Computed values

At the PBEsol on HSE06 geometries level, Lu on Hf's site next to interstitial Cu in monoclinic HfO2 (P21/c) (charge +1, spin 1/2, about C1 symmetry, nucleus: Hf with 7 O at 2.05 to 2.24 Å and 1 Cu at 2.55 Å, 2.55 Å from the atom with the most spin) (remark: hardly checked against measurements for such a metal; the isotropic part lacks core polarization) shows an isotropic hyperfine coupling constant of ¹⁷⁷Hf of -5.68 MHz and an axial part (A∥ − A<sub>iso</sub>)/2 of the ¹⁷⁷Hf hyperfine tensor of -0.23 MHz.